Computed values

Compound & System & Theory & Remark & Result \\
\hline
P42/nmc tetragonal Hf$_{0.5}$Zr$_{0.5}$O$_{2}$, La on 6.25% of cation sites, compensating O vacancies on 1.56% of O sites & lattice-matched to the polar phase's (111) plane under +1% biaxial strain, own minimum-energy orientation, cation disorder from a single Hf$_{15}$Zr$_{15}$La$_{2}$O$_{63}$ SQS & r2SCAN+rVV10 & the tetragonal cell is distorted, and is tetragonal only on average & average effective coordination number of La 7.5; average bond length l$_{av}$ of La 2.436 Å; average effective coordination number of Hf 6.3; average bond length l$_{av}$ of Hf 2.126 Å; average effective coordination number of Zr 6.6; average bond length l$_{av}$ of Zr 2.152 Å \\
P42/nmc tetragonal ZrO$_{2}$, La on 6.25% of cation sites, compensating O vacancies on 1.56% of O sites & lattice-matched to the polar phase's (111) plane under 0% biaxial strain, own minimum-energy orientation, cation disorder from a single Zr$_{30}$La$_{2}$O$_{63}$ SQS & r2SCAN+rVV10 & - & average effective coordination number of La 7.2; average bond length l$_{av}$ of La 2.420 Å; average effective coordination number of Zr 6.5; average bond length l$_{av}$ of Zr 2.151 Å; average effective coordination number of O 3.3; average bond length l$_{av}$ of O 2.159 Å \\